DFT results

Compound & Functional & Distance to the nearest Ag atom (at its lowest site) [Å] & Height above the clean surface's outermost atom (at its lowest site) [Å] & Bader charge (at its lowest site) [e] & Magnitude of its Hirshfeld spin moment (at its lowest site) [μB] & Energy in the hcp hollow less that in the fcc hollow [eV] \\
\hline
individual Ag adatom on the (111) face of silver & r²SCAN+rVV10 & 2.71 & 2.09 & 0.02 & 0.00 & 0.005 \\